Computed values

- V2Fe in P-3m1, No. 164: RPA@r²SCAN formation energy -0.13 eV per atom
- In5P3As2 in Imm2: DFT (PBEsol) volume 26.5 Å³ per atom
- CaMgSi2Al in I-4m2, No. 119: HSE06 hybrid DFT (remark: doubtful: it includes the strain energy of another functional's geometry) formation energy -0.26 eV per atom
- Y2Ni2Te in P-6m2, -2% biaxial strain in the (0001) plane: HSEsol+SOC density of states within about 0.2 eV of the Fermi level 0.684 states/eV per atom, energy relative to the unstrained cell 5.358 meV/atom, mean in-plane stress, positive in tension -2.165 GPa
- GaAl4As2Bi3 in I-4m2, No. 119: r2SCAN meta-GGA volume 28.1 Å³ per atom
- TiMoN in Pmn21, No. 31: r2SCAN meta-GGA volume 12.0 Å³ per atom
- RbIrSe2 in R3m: DFT (PBEsol) lowest optical phonon at the zone centre (negative if imaginary) 72.11 cm⁻¹
- In3N2As in I-4m2, No. 119: r2SCAN meta-GGA density of states within about 0.2 eV of the Fermi level 0.145 states/eV per atom